{"formula": "Cr₄MgO₈", "sg": "F4̄3m", "xc": "DFT (PBE)", "largest spin moment on one atom [μB]": 2.374}